Fd-3m MgSc2S4 (100) deposited on I-42m Cu2CdSnS4 (001) by r²SCAN+rVV10 → work of separation 0.65 J/m², shortest distance across 2.26 Å, interface dipole 0.48 eV
Ir(001) on CaCO3(10−14) (calcite structure) by r²SCAN+rVV10 with HSE06 band edges → electron barrier 4.43 eV